Calculated properties

[r2SCAN+rVV10] borophosphosilicate glass (BPSG) with 3 B and 2 P atoms per 14 Si atoms (Si28B6P4O75 cell), reaction B-O + HCl → B-Cl + H-O of one molecule with one B-O bond, at one 1.36 Å bond picked as typical, with the attacked B bonded to 3 O, and the leaving O to 1 B and 1 Si at an angle of 137° to the bond, with the molecule beside it, before it reacts (remark: the glass is a bond-switching model): distance from the attacked B to the leaving O = 1.35 Å, distance from the attacked B to the molecule's Cl = 3.60 Å, distance from the molecule's Cl to the transferred H = 1.30 Å, distance from the leaving O to the transferred H = 3.56 Å